Within HLE16, BaB$_{2}$GeO$_{6}$ (R-3, no. 148) (remark: doubtful) is found to have a hole effective mass (harmonic mean over directions) of 3.437 m₀.
Within PBEsol, Mg$_{3}$CdO$_{4}$ (P-6m2, no. 187) (remark: doubtful) is found to have a hole effective mass (harmonic mean over directions) of 1.020 m₀.
Within LDA, Na$_{2}$Ga$_{2}$O$_{2}$SSe (Pm, no. 6) is found to have a hole effective mass (harmonic mean over directions) of 0.691 m₀.
Within r2SCAN, CdZnSi$_{2}$Sb$_{3}$P (P1, no. 1) is found to have a hole effective mass (harmonic mean over directions) of 0.157 m₀ and a mixing energy relative to CdZnSi$_{2}$P$_{4}$ and CdZnSi$_{2}$Sb$_{4}$ in the I-4 structure of 28.63 meV/atom.
Within PBEsol+D3(BJ), CdPSeTe$_{2}$ (C2/m, no. 12) is found to have a hole effective mass (harmonic mean over directions) of 0.316 m₀.
Within PBEsol, Y$_{2}$Cu$_{2}$Sn$_{2}$Se$_{5}$S (P1, no. 1) (remark: doubtful: the cells may differ in a second way, such as a distortion that only some of them made, so their differences needn't come from the stated change) is found to have a hole effective mass (harmonic mean over directions) of 0.619 m₀.
KNa2AsS4 (I-42m) was studied in r2SCAN+rVV10, where its hole effective mass (harmonic mean over directions) equals 1.597 m₀.
Ag2Zn2TeO6 (C2/m) was studied in PBEsol+U, where its hole effective mass (harmonic mean over directions) equals 1.716 m₀.
I$_{2}$BrF (C2/m, no. 12) was studied in PBEsol+D3 (remark: doubtful: it relaxed to a cell whose proportions differ from the given one's by over 8%), where its hole effective mass (harmonic mean over directions) equals 0.889 m₀ and its maximum zone-centre phonon frequency ω$_{max}$ of the modelled cell equals 394.6 1/cm.
LaIrPoO6 (P312) was studied in MGGAC (remark: doubtful), where its hole effective mass (harmonic mean over directions) equals 1.931 m₀.
Li$_{3}$Lu$_{2}$ScSe$_{6}$ (P-31m, no. 162) was studied in mBJ, where its hole effective mass (harmonic mean over directions) equals 0.475 m₀.
AuNbF$_{6}$ (Fm-3m, no. 225) was studied in r2SCAN (remark: doubtful), where its hole effective mass (harmonic mean over directions) equals 1.918 m₀.